DFT results

formula & space group & system & theory & remark & ΔV_rel (q = -1, E_F = E_V) [Å³] & V_rel (q = -1, E_F = CBM) [Å³] & change in formation energy per unit tensile biaxial strain in the (001) plane for charge state -1 with the Fermi level at the valence band maximum [meV/%] & strain derivative of the defect formation energy under uniaxial tension along [100], charge state -1, Fermi level at the VBM [meV/%] \\
\hline
monoclinic HfO2 & P2_1/c, monoclinic & Ba_Hf–Nb_Hf complex, in its lowest form at each charge & DD-r²SCAN & not checked against measurements & 16.2 & 14.9 & -362 & -154 \\